Computed values

N12-SX run on Ta-Ru compound TaRu3, film, in (0001) orientation,, about 9 Å thick, with Rh for the outermost Ru finished: density of states within about 0.2 eV of the Fermi level = 0.499 states/eV per atom
mBEEF run on HfTa2NbN4 (hafnium tantalum niobium nitride) [P3m1] finished: density of states within about 0.2 eV of the Fermi level = 0.190 states/eV per atom
HISS run on Fe-Pt-Zn compound FePt5Zn4 [P4/mmm] finished: density of states within about 0.2 eV of the Fermi level = 0.195 states/eV per atom, spin polarisation near the Fermi level = -3.93 %, largest spin moment on one atom = 3.514 μB
DFT-PBEsol run on Sc-Pt-Pd-In compound ScPtPdIn [F-43m], (110) facet, 6.9 Å film finished: density of states within about 0.2 eV of the Fermi level = 0.551 states/eV per atom
DFT-HSE06 run on Pd4Cu5 [Immm], (010) surface, 8.0 Å film finished: density of states within about 0.2 eV of the Fermi level = 0.363 states/eV per atom
DFT-r2SCAN run on Fe-Al compound Fe5Al2 [R-3m], (0001) facet, 11.6 Å film finished: density of states within about 0.2 eV of the Fermi level = 0.589 states/eV per atom, spin polarisation near the Fermi level = -21.88 %, largest spin moment on one atom = 2.780 μB
rev-vdW-DF2 run on Ta3GeSi5 [C2], (001) facet, 6.6 Å film finished: density of states within about 0.2 eV of the Fermi level = 0.689 states/eV per atom
DFT-PBEsol run on NaCl-type plutonium monoantimonide finished: density of states within about 0.2 eV of the Fermi level = 4.207 states/eV per atom, mean Fermi velocity = 0.672 10⁵ m/s, spin polarisation near the Fermi level = 97.26 %, largest spin moment on one atom = 4.842 μB; vs experiment: ordered moment = 0.63 μB (for Pu)
DFT-PBEsol run on Pd4In3Al [P4/mmm], (110) surface, 8.9 Å film finished: density of states within about 0.2 eV of the Fermi level = 0.394 states/eV per atom
HISS run on Ca-La compound Ca3La2 [R-3m] finished: density of states within about 0.2 eV of the Fermi level = 0.877 states/eV per atom
DFT (LDA) run on Ti2NSb [P6_3/mmc] finished: density of states within about 0.2 eV of the Fermi level = 0.507 states/eV per atom
DFT-r2SCAN run on Y2Sb [Pnma], (110) surface, 7.6 Å film finished: density of states within about 0.2 eV of the Fermi level = 1.120 states/eV per atom
DFT-r2SCAN run on Au-Ag compound Au8Ag3 [C2/m], (100) facet, 13.2 Å film finished: density of states within about 0.2 eV of the Fermi level = 0.252 states/eV per atom
DFT-HSE06 run on LaGa3 [C2/m] finished: density of states within about 0.2 eV of the Fermi level = 0.164 states/eV per atom
r2SCAN+SOC run on HfIrGe [P63mc], (11-20) surface, 10.6 Å film (remark: doubtful: the cells may differ in a second way, such as a distortion that only some of them made, so their differences needn't come from the stated change) finished: density of states within about 0.2 eV of the Fermi level = 0.279 states/eV per atom
DFT-HSE06 run on Hf-Ni-Zn compound Hf2Ni2Zn3 [C2/m], (001) facet, 11.6 Å film finished: density of states within about 0.2 eV of the Fermi level = 0.400 states/eV per atom